Simulation summary

Formula  Space group  System  Method  Result
SrTaP2O8  C2/m, No. 12  biaxial ε∥ = -2%, (001) plane  HSE06  density of states within about 0.4 eV of the Fermi level 0.169 states/eV per atom; energy relative to the unstrained cell 3.736 meV/atom; mean in-plane stress, positive in tension -2.287 GPa
RuW3O8  Immm, No. 71  -  HSE06  density of states within about 0.4 eV of the Fermi level 0.305 states/eV per atom; highest zone-centre vibration of the computed cell 888.1 cm⁻¹
Nb5MoCN5  P3m1, No. 156  -  WC  density of states within about 0.4 eV of the Fermi level 0.265 states/eV per atom
Ca2MnNi2  C2/m, No. 12  -  r2SCAN  density of states within about 0.4 eV of the Fermi level 0.541 states/eV per atom; shear modulus (Hill average) 31.94 GPa; Young's modulus (Hill average) 81.69 GPa; largest spin moment on one atom 3.982 μB; Poisson's ratio (Hill average) 0.279; longitudinal speed of sound in a polycrystal 4.926 km/s